First-principles data

We ran r2SCAN+rVV10 on Ba12In3O4 (space group Im-3, cubic) and found that its optical dielectric constant (real part, 633 nm) is 1.7 and its imaginary part of the relative permittivity at 633 nm is 8.9. We ran r2SCAN meta-GGA on Ca4MgGa3 (space group P4/mmm) and found that its cell volume per atom is 25.5 Å3/atom. We ran r2SCAN meta-GGA on VCo2Ga3 (space group P4/mmm, tetragonal) and found that its optical dielectric constant (real part, 633 nm) is -4.4 and its imaginary part of the relative permittivity at 633 nm is 26. When Ru9Al3B8 (space group P-62m, hexagonal) is calculated with r2SCAN meta-GGA, the L* is 74, the redness (a*) is 0.00, the yellowness (b*) is -1 and the C* value in CIELAB color space is 1.